Calculated properties

Calculations on the F_i–Al_Zn complex in InGaZnO4 (indium gallium zinc oxide) (space group P2/m, no. 10) (host with row-type Ga–Zn order, defect in charge state q = 0) with r2SCAN yield a Bader partial charge q on one oxygen atom lying 2.8 Å from the defect center of -1.43 e, a Bader partial charge q on one zinc atom lying 2.9 Å from the defect center of 1.35 e, an average Bader charge of 3 O atoms 3.2 Å from the defect center of -1.30 e, a Bader partial charge q on one oxygen atom lying 3.3 Å from the defect center of -1.27 e, a Bader partial charge q on one oxygen atom lying 3.4 Å from the defect center of -1.30 e and a Bader partial charge q on one gallium atom lying 3.5 Å from the defect center of 1.92 e.
With r2SCAN, we obtain for Pt2Si (diplatinum silicide) (space group I4/mmm, no. 139) (remark: not checked against measurements) a total EPC strength λ of 0.268, a transport electron-phonon coupling constant λ_tr along a of 0.168, a transport EPC constant λ_tr (c axis) of 0.376 and a logarithmic average phonon frequency ω_log of 11.8 meV.
With r2SCAN ΔSCF on r2SCAN+rVV10 geometries, we obtain for an O atom (bonded to C and Al; accepting 2 H bonds from N) of intact adsorbed AlMe2(OiPr) on β-Si3N4(0001) (6.0 NH2/nm², 6.0 NH/nm²) (0.67 nm⁻² coverage) (remark: its lab check passed, but had no case like this) a BE(O 1s) relative to E_vac of the surface prior to adsorption (single-line experimental calibration) of 534.63 eV.
With harmonic transition-state theory on r2SCAN+rVV10//rev-vdW-DF2, we obtain for the reaction Al(Me-amd)(CH3)2* → Al(Me-amd)(CH3)* + CH3* on Ru(0001) (Me-amd: N,N'-dimethylacetamidinate) (remark: the same calculation in rev-vdW-DF2 missed its lab check on barriers) a log10 k_b (s⁻¹ per site, unit coverages) at 300 °C of 6.8 and a log10 of the fraction of gas-phase collisions with the surface that lead to reaction at 300 °C of 0.0.
Calculations on gaseous CF2Cl2 (name: dichlorodifluoromethane) with PBE0-D3(BJ)//ωB97X-D3(BJ) (remark: not checked against measurements) yield an AEA to a markedly elongated anion structure of 0.73 eV and a VDE at the anion's greatly elongated equilibrium geometry of 3.06 eV.
With ωB97M-V//ωB97X-D3(BJ), we obtain for the gas-phase dissociation TaCl4(NHtBu) → TaCl3(NHtBu) + Cl (remark: not checked against measurements) a BDE at 0 K of 3.65 eV.
Calculations on randomly placed Si vacancies in Ni2Si (dinickel silicide) (space group Pnma, no. 62) (6.2 defects per 100 lattice sites, i.e. 19% of the Si sublattice) with r2SCAN on PBEsol geometries yield an approx. Si share of PDOS(E_F) of 5 % and an approx. Ni share of PDOS(E_F) of 95 %.
With r2SCAN+rVV10, we obtain for (001)-oriented polar orthorhombic ZrO2 (space group Pca2_1) between short-circuited carbon-terminated TaC(111) electrodes (monodomain film of 8 cation layers, rocksalt TaC electrodes strained to the film lattice, sharp interfaces, P relative to cubic fluorite) (remark: the same calculation in HSE06 missed its lab check; an electrode reconstructed) an electron SBH at the interface on the tail side of the polarization vector of 2.02 eV, an electron Schottky barrier height with polarization pointing toward the interface of 2.03 eV, a hole Schottky barrier height with polarization pointing away from the interface of 2.44 eV and a hole Schottky barrier height with polarization pointing toward the interface of 2.43 eV.